At the RPBE+D3 level, cubic LaB6 (Pm-3m, No. 221) (remark: without LO-TO splitting) shows a highest-frequency Γ mode without LO–TO splitting of 1273 cm-1. Experimentally, it has a highest zone-centre phonon of 1256 cm⁻¹ (single crystal, A1g mode, highest of the Raman-active modes, Raman scattering).
At the r2SCAN level, monoclinic Ir5Ru (C2/m, No. 12) (-3.6% strain applied along the [001] axis) shows a density of states within about 0.2 eV of the Fermi energy of 0.794 states/eV per atom, an elastic strain energy of 38.67 meV atom⁻¹ and a tension-positive uniaxial stress of -25.23 GPa.
According to rev-vdW-DF2, orthorhombic TaBiSn2O6 (Pmm2, No. 25) has a calculated energy gap of 1.6 eV.
According to PBEsol, hexagonal Al2GaN3 (P63mc, No. 186) has a lattice constant a of 3.135 angstrom, a lattice parameter c of 15.18 angstrom, a volumetric mass density of 4.260 g/cc and a ⟨dNN⟩ of 1.905 angstrom.
At the PBEsol level, tetragonal VTaN (P4/nmm, No. 129) (remark: without LO-TO splitting) shows a highest-frequency Γ mode without LO–TO splitting of 566 cm-1.
According to PBE, monoclinic ordered Ge1.5Si1.5N4 (C2, No. 5) (remark: doubtful) has a hole conductivity effective mass (directional harmonic mean) of 1.408 m0.
According to LDA, orthorhombic Si2GeO6 (C222, No. 21) (-1% (001) biaxial strain) (remark: doubtful) has a hole conductivity effective mass (directional harmonic mean) of 2.535 m0.
At the SCAN level, β-quartz SiO2 (-1% (10-10) biaxial strain) (remark: doubtful) shows a hole conductivity effective mass (directional harmonic mean) of 2.430 m0.
According to PBE, tetragonal TaBiPb2O6 (P4/mmm, No. 123) has a formation energy from the elements of -1.5 eV/atom.
According to LDA, monoclinic CuSb4AlTe8 (C2/m, No. 12) (+1% strain applied along the [010] axis) has an elastic strain energy of 0.451 meV atom⁻¹ and a tension-positive uniaxial stress of 0.471 GPa.
At the rev-vdW-DF2 level, orthorhombic TiF2Cl2 (Cmmm, No. 65) (-0.5% (010) biaxial strain) (remark: doubtful) shows an electron band mass of 1.44 m0.
At the r2SCAN+SOC level, trigonal GaScTe3 (P3m1, No. 156) (lattice parameters set to ScInTe3 values) (remark: doubtful: the gap is so narrow that the bands may be inverted) shows a hole conductivity effective mass (directional harmonic mean) of 1.152 m0.
According to PBEsol, orthorhombic CdNiPd2 (Pmm2, No. 25) has a density of states within about 0.2 eV of the Fermi energy of 0.988 states/eV per atom, a mean Fermi speed of 2.669 10⁵ m/s, a spin polarization near the Fermi level of -41.13 % and a maximum site-projected spin moment of 0.343 Bohr magnetons.
According to r2SCAN, cubic NbVK2O6 (Fm-3m, No. 225) (remark: doubtful) has a hole conductivity effective mass (directional harmonic mean) of 1.441 m0.
According to GW (G0W0@PBEsol), cubic TlNaGeF6 (F-43m, No. 216) has a calculated lowest direct bandgap of 8.726 eV.
At the PBEsol level, NaCl-type InP shows a volumetric mass density of 5.959 g/cc, a ⟨dNN⟩ of 2.728 angstrom, a lattice constant a of 5.457 angstrom and a mean bond length between the P site and its 8 nearest neighbours of 3.011 angstrom. Experimentally, InP (zincblende, F-43m) has a density of 4.789 g/cm³.
At the r2SCAN level, trigonal Cd6SSe2Te3 (P3m1, No. 156) shows a calculated energy gap of 0.5 eV.
At the PBE level, cubic Ru2TaTi (Fm-3m, No. 225) (remark: without LO-TO splitting) shows a highest-frequency Γ mode without LO–TO splitting of 212 cm-1.
At the PBE+D3(BJ) level, hexagonal HfSeTe (P63mc, No. 186) shows a density of states within about 0.2 eV of the Fermi energy of 0.233 states/eV per atom.
At the LDA level, hexagonal Li8GeO6 (P63cm, No. 185) shows a C33 of 158.3 GPa, a C44 of 64.47 GPa, a Poisson's ratio from the Hill-averaged bulk and shear moduli of 0.229, an aggregate compressional wave velocity VP of 7.644 km s⁻¹, a transverse elastic wave velocity in the polycrystal of 4.530 km s⁻¹ and a ΘD (elastic) of 723.6 K.
At the PET-OMAD-S (machine-learned potential) level, orthorhombic W2NbSi6 (C222, No. 21) (uniaxial ε_[100] = +3%, ε⊥ = 0) shows an elastic strain energy of 12.90 meV atom⁻¹ and a tension-positive uniaxial stress of 9.701 GPa.
At the PBE level, calcite LuBO3 (R-3c) (on the lattice of InBO3) shows a ⟨dNN⟩ of 1.542 angstrom and a mean bond length between the Lu site and its 6 nearest neighbours of 2.206 angstrom.
According to MACE-MPA-0 (machine-learned potential), trigonal CSi2 (P-3m1, No. 164) (-0.75% strain applied along the [11-20] axis) has a mean atomic volume of 13 A^3/atom.
According to PBEsol, cubic TiFeLaSrO6 (F-43m, No. 216) (+0.75% strain applied along the [111] axis) has a density of states within about 0.2 eV of the Fermi energy of 0.392 states/eV per atom, a spin polarization near the Fermi level of -99.99 %, a maximum site-projected spin moment of 0.933 Bohr magnetons, an elastic strain energy of 0.474 meV atom⁻¹ and a tension-positive uniaxial stress of 1.974 GPa.